Computed values

r2SCAN+rVV10 run on pristine Cu(111), inhibitor layer of 1-octanethiol (bound by OctSH → C8H17S* + ½ H2), 1.48 nm² cell, 0.7 molecules per nm² finished: mean interatomic distance of the S-Cu bonds to the surface = 2.26 Å, average total Bader charge of the largest chemisorbed fragment of a molecule = -0.42 e, inhibitor-induced change in the dipole moment of the cell, relative to the uninhibited surface, positive if its positive end points away from the surface = 0.65 e Å